rutile F2Mg, tantalum replacing magnesium
functional: r2SCAN with HSE06 band edges
remark: spin-orbit coupling matters here, and is left out; less sure for a partly filled d or f shell; an unsure finite-size correction; the host's gap may be too narrow
(3+/2+) defect level above the top of the valence band: 2.94 eV
(3+/2+) defect level below the bottom of the conduction band: 6.52 eV
(2+/+) defect level above the top of the valence band: 5.03 eV
(2+/+) defect level below the bottom of the conduction band: 4.44 eV

gas-phase dissociation SnMe2(vinyl)⁺ → SnMe(vinyl) + CH3⁺
functional: ωB97M-V//ωB97X-D3(BJ)
remark: not checked against measurements
dissociation energy D_0: 5.08 eV

gas-phase dissociative ionization e⁻ + StBu → tBu⁺ + S + 2 e⁻, parent molecule: tert-butanethiyl radical
functional: B2GP-PLYP-D3(BJ)//ωB97X-D3(BJ)
remark: not checked against measurements
0 K thermochemical limit for the reaction: 9.58 eV

the gas-phase protolysis NbBr5 + HCl → NbBr4Cl + HBr
functional: PBE0-D3(BJ)//ωB97X-D3(BJ)
remark: the same calculation in ωB97M-V missed its lab check on transition metals' reaction enthalpies
reaction enthalpy ΔHr (298 K): 1.7 kJ/mol

otherwise hydrogen-covered 4H-SiC(11-20), reaction SiHCl3(g) → SiHCl2* + Cl* (dissociative adsorption; SiHCl2 goes to the C atom and Cl to the Si atom) at two bonded surface atoms (bare Si and bare C), periodic surface cell, 1.07 nm²
functional: ωB97M-V//r2SCAN+rVV10
remark: r2SCAN+rVV10 missed its lab check on barriers
Ea from the adsorbed state: 0.10 eV
ΔE‡ measured from the infinitely separated reactants: -0.54 eV
backward reaction barrier: 2.12 eV
overall energy barrier (largest rise from any state to a later one): 0.10 eV

the gas-phase reaction RuCp(allyl)(CO) → RuCp(allyl) + CO
functional: r2SCAN-D4//PBE0-D3(BJ)
remark: this method missed its lab check
enthalpy of bond dissociation at 298 K: 235.3 kJ/mol

bare TiC(100), MoCl5 adsorbed, 1.21 nm² cell, gas at 10 Pa
functional: transition-state theory on rev-vdW-DF2//r2SCAN+rVV10
remark: not checked against measurements
log10 of the equilibrium fractional coverage of the molecular (non-dissociated) precursor state at 250 °C, ignoring its reactions: 0.0

gas-phase reaction Ge(OiPr)4 → Ge(OH)(OiPr)3 + propene
functional: ωB97M-V//PBE0-D3(BJ)
remark: not checked against measurements
ΔrH(298 K): 65.1 kJ/mol
Gibbs free energy of reaction at 298 K and 1 bar: 5 kJ/mol
Gibbs free energy of reaction at 500 K and 1 bar: -38 kJ/mol
Gibbs free energy of reaction at 700 K and 1 bar: -81 kJ/mol

gas-phase reaction SiCl3(CH2CH2CH3) + Si(NH2)(OSiH3)3 → SiCl2(NH2)(CH2CH2CH3) + SiCl(OSiH3)3, second reactant: a molecular model of an amino group on oxide; surface modeled: silicon oxynitride
functional: ωB97M-V//ωB97X-D3(BJ)
remark: not checked against measurements
TS enthalpy at 298 K relative to separated reactants (singlet pathway, step 1 of 2): 40.5 kJ/mol

Cl-covered Si(001)-2×1, reaction GeH4(g) + Cl* → GeH3* + HCl(g) (exchange with a surface group; the two bonds swap partners) at a surface Si atom, periodic surface cell, 2.36 nm²
functional: rev-vdW-DF2//r2SCAN+rVV10
remark: not checked against measurements
energy of adsorption before reaction, with negative values for bound states: -0.13 eV
reaction energy ΔE, separated reactants → separated products: 0.43 eV
ΔE_rxn from the separated reactants to the adsorbed products, prior to desorption: 0.60 eV

the reaction Rh(CH2CHCH2)(CO)2* → Rh(CH2CHCH)(CO)2* + H* on Rh(211)
functional: RPBE//rev-vdW-DF2
remark: this method puts whole depositions too far uphill
ΔrE for separately adsorbed species: -0.05 eV

Th segregant at the Ta-terminated Ir(111)/WC-type TaN(0001) coincidence interface, interfacial solute density of one atom per 1.02 nm², 16:13 surface cells in coincidence at 13.9°, TaN side strained by 2.7% and 2.7%
functional: r2SCAN
remark: not checked against measurements; an idealized interface, with no sites tried inside the TaN; the host has moments that may be an artifact; the conductor would break within itself first
free-surface segregation energy of a solute from a substitutional site in bulk Ir to the TaN fracture surface (negative if bound): -1.74 eV

amorphous SiO2 with an areal OH density of 4.1 groups/nm², reaction O-H* + SiH2I2 → O-SiH2I* + HI (first ligand exchange), periodic surface cell, 1.45 nm²
functional: r2SCAN+rVV10
remark: not checked against measurements; one patch of a glass that a learned potential made
energy of adsorption before reaction, with negative values for bound states: -0.70 eV
reaction energy ΔE, separated reactants → separated products: -0.38 eV
reaction energy at the most stable site found, from separated reactants to separated products: -0.60 eV
ΔE_rxn from the separated reactants to the adsorbed products, prior to desorption: -0.64 eV
desorption energy of the gaseous product: 0.25 eV

clean rutile SnO2(110), surface Sn atom (bonded to 5 O, and to O of the adsorbate; 1.4 Å below the adsorbate-free surface's top heavy atom) beside the adsorbed product of the step MoO2Cl2 → MoO2Cl* + Cl*, θ = 0.78 nm⁻²
functional: HSE06 ΔSCF on r2SCAN+rVV10 geometries
remark: its lab check passed, but had no case like this; the product may have lower forms
Sn 3d5/2 relative binding energy (substrate line set to zero): 0.46 eV

the reaction Ta(CH3O)2(NH)* → Ta(CH3O)2* + NH* on N-terminated ε-TaN(10-11)
functional: rev-vdW-DF2
remark: this method missed its lab check
energy barrier for the surface reaction from the adsorbed initial state: 0.98 eV

Al on W's site in a stack of orthorhombic Hf0.5Zr0.5O2 between W(001) electrodes with 6.0 more O per nm², electrode termination layer at interface 1, bonded to 2 O and 6 W atoms, sheet density 7.5×10¹³/cm²
functional: r2SCAN
remark: one site in one model
shortest bond length of the Al atom, to O: 1.82 Å
Bader effective charge of the Al atom (negative = electrons gained): 2.19 e

dipolar dissociation (DD) channel e⁻ + GaCl2(PH3) → Cl⁻ + [GaCl(PH3)]⁺ + e⁻ (gas phase)
functional: CCSD(T)//ωB97X-D3(BJ)
remark: not checked against measurements
0 K thermochemical limit for the reaction: 7.12 eV

Nb on Ta's site in amorphous TaN, mean over sites
functional: r2SCAN
remark: not checked against measurements; a learned potential made the glass
substitution energy relative to bulk Nb and bulk Ta: -0.10 eV

monoclinic O2Zr (P2_1/c), zirconium vacancy, charge -1, spin 1/2, about C1 symmetry, nucleus: Zr with 7 O at 1.92 to 2.75 Å, 2.75 Å from the atom with the most spin
functional: DD-PBE0 on HSE06 geometries
remark: the state is in doubt; the isotropic part is numerically unsure by about 3 MHz; the isotropic part lacks core polarization
a_iso(⁹¹Zr): 2.19 MHz

Ir(111) with an adatom, added Ir atom (originally bonded to 3 Ir) carrying 2 Cl and 2 CO, 1.59 nm^2 surface supercell
functional: r2SCAN+rVV10
remark: a state may be metastable
Bader net atomic charge (NAC) of Ir: 0.62 e
overall QTAIM (Bader) charge of the ligands: -1.30 e
outward displacement Δz of the iridium atom: 0.23 Å
minimum Ir-surface bond length: 2.54 Å
Nb(Ir–surface), remaining: 3

gaseous Ti(NMe2)2, name: bis(dimethylamido)titanium
functional: binary-encounter-Bethe (BEB) theory on Hartree-Fock orbitals with an ωB97M-V threshold
remark: not checked against measurements; Hartree-Fock's electronic state may differ from DFT's
Maxwellian electron-impact ionization rate coefficient at Te = 2 eV: 1.4e-15 m³/s
Maxwellian electron-impact ionization rate coefficient at Te = 3 eV: 7e-15 m³/s
Maxwellian electron-impact ionization rate coefficient at Te = 5 eV: 3.3e-14 m³/s
Maxwellian electron-impact ionization rate coefficient at Te = 10 eV: 1.5e-13 m³/s

bare TiN(100), reaction MoCl5 → MoCl4* + Cl* at a full inhibitor layer of 1-hexyne (bound by BuCCH → C6H9* + ½ H2; 5.6 per nm²), 1.78 nm² cell, gas at 10 Pa
functional: transition-state theory on rev-vdW-DF2//r2SCAN+rVV10
remark: not checked against measurements; from a constrained structure, not a true saddle; the adsorbed precursor is ionized, so this holds only at about one per cell; the inhibitors move aside, over an unknown barrier; the rate leaves out the wait in a deeper state, so may be far too fast; the top may be a constrained point on the way into the layer; with estimated vibrations
Arrhenius parameter Ea for the rate constant from the adsorbed state at 400 °C: 1.25 eV
lg(k/s⁻¹) for the reaction starting from the adsorbed state, 400 °C: 2.8

breakup of surface-bound CH3CHCHC into surface-bound CH2CHCHC and H fragments on (021)-oriented, Si-terminated C49 TiSi2 (crystal axes chosen so that a < c < b)
functional: optB88-vdW//rev-vdW-DF2
remark: not checked against measurements
ΔrE for separately adsorbed species: 0.09 eV

Si nitride Si-N bond cleavage by F⁻ (SiF3-NHSiH3 cluster, water as solvent), 1 M etchant, 3 more waters treated explicitly, associative channel
functional: r2SCAN-D4/SMD//B3LYP-D4
remark: this method missed its lab check
ΔG‡ of TS4 (Si–N bond scission) measured from the separated reactants at 25 °C: -37.5 kJ/mol
Gibbs free energy of the product complex relative to the separated reactants at 25 °C: -56.5 kJ/mol

bare Mo(110), reaction Ru(EtCp)2 → Ru(EtCp)* + EtCp* (Ru(EtCp)2 = bis(ethylcyclopentadienyl)ruthenium) at a full inhibitor layer of 3-hexyne (bound by hexyne → C6H9* + ½ H2; 3.3 per nm²), less one molecule per cell,, 1.54 nm² cell, gas at 10 Pa
functional: transition-state theory on optB88-vdW//r2SCAN+rVV10
remark: not checked against measurements; a spectator ligand has slipped on or left its metal; from a constrained structure, not a true saddle; the inhibitors move aside, over an unknown barrier; the product can fall back, so it assumes a further step that takes 1 s; with estimated vibrations
base-10 logarithm of the per-site net rate in s⁻¹ at 150 °C, assuming no competing reactions: -19.9
base-10 logarithm of the per-site net rate in s⁻¹ at 250 °C, assuming no competing reactions: -18.8
base-10 logarithm of the per-site net rate in s⁻¹ at 350 °C, assuming no competing reactions: -18.1

O on N's site beside a vacancy of N in free-standing monolayer h-BN
functional: r2SCAN+rVV10
remark: depends on the cell's size; a lower bound, as the guest's own compounds aren't counted; not checked against measurements
E_f (q = 0, B-rich, μ_O from O2 gas): 1.12 eV
E_f (q = 0, N-rich, μ_O from O2 gas): 6.50 eV

4-atom Sn nucleus on a Ru(0001) substrate, lowest-energy isomer identified, without surface reaction
functional: PBEsol
remark: the same calculation in r2SCAN+rVV10 missed its lab check; the program warned about an electronic state
per-atom atomisation energy of the adsorbed cluster into gas-phase atoms, leaving the clean slab: 4.97 eV

180° domain wall on (010) in ferroelectric orthorhombic Pca2_1 Hf0.5Zr0.5O2 with La substituted for Hf at the wall, tetragonal distortion in antiphase across a Pbca-like boundary, polar layers not offset, cation planes alternating along the c axis, net charge -1, defect at nonpolar parent coordinates (0, 0, 0), 53 Å² of boundary per defect, boundary motion with O traversing the cation plane
functional: PBEsol on r2SCAN+rVV10 geometries
remark: not checked against measurements
ΔE‡ for motion of the undefected domain wall, same area of wall: 0.729 eV

Ti2N (P42/mnm), C trapped at a vacancy of Ti, C next to 6 Ti and 1 N, including the vacancy's formation, C taken from CH4 with release of H2, removed Ti referred to the pure element
functional: r2SCAN
remark: not checked against measurements
dissolution energy neglecting zero-point vibrations: 4.44 eV
solution energy E_sol including zero-point energy: 3.89 eV

phosphosilicate glass with one P to eight Si (modelled as Si32P4O74), one N2 molecule, at one cell's lowest site, centred 3.13 Å from the nearest atom of the undisturbed glass, closest contact N to O 3.08 Å
functional: r2SCAN on r2SCAN+rVV10 geometries
remark: not checked against measurements; the glass is a bond-switching model
E_sol (vs. free gas, < 0 if bound): -0.04 eV

amorphous In-Ga-Zn oxide (In:Ga:Zn = 2:1:1), In atom (bonded to 5 O; 2.87 Å from the defect) at interstitial H (charge +1; as a hydroxyl; nearest metals Zn at 2.5 Å, In at 2.6 Å, In at 2.7 Å, In at 2.9 Å and In at 3.2 Å)
functional: r2SCAN
remark: such values missed their lab check, which had only other elements; a learned potential made the glass
¹¹⁵In quadrupolar coupling constant C_Q: -180 MHz
EFG tensor asymmetry: 0.61

HfSi2 (Cmcm), slip by [001] on (010), between atomic planes 1.55 Å apart, axes c < a < b
functional: LDA on r2SCAN geometries
remark: not checked against measurements
unstable stacking fault energy γ_usf with relaxation only normal to the slip plane: 2308 mJ/m²